[PBEsol] WAl₅ (space group P6₃22), Ir atom occupying a W lattice site, on 1 of 8 sublattice sites: density of states within about 0.4 eV of the Fermi level = 0.229 states/eV per atom
[LDA] HPN2 (space group P212121), (100) surface, 9.3 Å film: ionization energy = 6.18 eV
[mBEEF] PdGa₄Al (space group I4/mcm), neutral Ga antisite on the Pd site, 24 atoms/cell (remark: doubtful): density of states within about 0.4 eV of the Fermi level = 0.287 states/eV per atom
[rMS-RPBEl] Ga₆Al₂N₇P (space group P3m1): density of states within about 0.4 eV of the Fermi level = 0.048 states/eV per atom